Calculated properties

With r2SCAN meta-GGA, we obtain for tetragonal NbO(PO4) (No. 85) a frequency of the most intense IR-active phonon of 1009 cm^-1, an I_IR of the strongest band of 5413 km/mol, an infrared intensity sum of 10535 km/mol and a highest polar LO phonon frequency of 1227 cm^-1. Calculations on Ba4Mn3O7(BO3) (Amm2) with r2SCAN+U and HSE06 yield a frequency of the most intense IR-active phonon of 300 cm^-1, an I_IR of the strongest band of 2474 km/mol, an infrared intensity sum of 18354 km/mol and a highest polar LO phonon frequency of 1323 cm^-1. Calculations on trigonal Y6MgSi2S14 (No. 143) with r2SCAN meta-GGA yield a frequency of the most intense IR-active phonon of 275 cm^-1, an I_IR of the strongest band of 2488 km/mol, an infrared intensity sum of 12299 km/mol and a highest polar LO phonon frequency of 581 cm^-1. With r2SCAN+rVV10 and r2SCAN, we obtain for rhombohedral Bi2SnTe4 (No. 166) a frequency of the most intense IR-active phonon of 60 cm^-1, an I_IR of the strongest band of 2194 km/mol, an infrared intensity sum of 4591 km/mol and a highest polar LO phonon frequency of 142 cm^-1. With r2SCAN meta-GGA, we obtain for Rb3VO(CO3)(O2)2 (Cm) a frequency of the most intense IR-active phonon of 1575 cm^-1, an I_IR of the strongest band of 1504 km/mol, an infrared intensity sum of 4627 km/mol and a highest polar LO phonon frequency of 1619 cm^-1. Calculations on rhombohedral AgRuO3 (No. 167) with r2SCAN and HSE06 yield a frequency of the most intense IR-active phonon of 439 cm^-1, an I_IR of the strongest band of 4539 km/mol, an infrared intensity sum of 7410 km/mol and a highest polar LO phonon frequency of 673 cm^-1. With r2SCAN meta-GGA, we obtain for AlSnO(BO3) (Pnma) a frequency of the most intense IR-active phonon of 1244 cm^-1, an I_IR of the strongest band of 1770 km/mol, an infrared intensity sum of 6726 km/mol and a highest polar LO phonon frequency of 1355 cm^-1. With r2SCAN meta-GGA, we obtain for orthorhombic SrGe6N8 (No. 44) a frequency of the most intense IR-active phonon of 724 cm^-1, an I_IR of the strongest band of 3564 km/mol, an infrared intensity sum of 14818 km/mol and a highest polar LO phonon frequency of 923 cm^-1. Calculations on orthorhombic Ba3CaSe4 (No. 65) with r2SCAN+rVV10 and r2SCAN yield a frequency of the most intense IR-active phonon of 119 cm^-1, an I_IR of the strongest band of 272 km/mol, an infrared intensity sum of 1770 km/mol and a highest polar LO phonon frequency of 204 cm^-1. With r2SCAN meta-GGA, we obtain for Al(SO4)(OH) (C2/c) a frequency of the most intense IR-active phonon of 1076 cm^-1, an I_IR of the strongest band of 1141 km/mol, an infrared intensity sum of 5877 km/mol and a highest polar LO phonon frequency of 3755 cm^-1. With r2SCAN meta-GGA, we obtain for Sr6Sc2Al4O15 (C2) a frequency of the most intense IR-active phonon of 328 cm^-1, an I_IR of the strongest band of 1659 km/mol, an infrared intensity sum of 19904 km/mol and a highest polar LO phonon frequency of 962 cm^-1. Calculations on monoclinic LiLa2MoO6 (No. 14) with r2SCAN+U and HSE06 yield a frequency of the most intense IR-active phonon of 314 cm^-1, an I_IR of the strongest band of 1072 km/mol, an infrared intensity sum of 10688 km/mol and a highest polar LO phonon frequency of 700 cm^-1.